formula	symmetry	method	calculated band gap [eV]
C₁₄H₁₅BrO	P2₁	HSE06	4.25
InCeCaCl₆	P3̄1c	HSE06	4.39
SrCsSbCl₆	P312	HSE06	4.38
vacancy-ordered double perovskite NbCs₂Cl₆	-	HSE06	1.59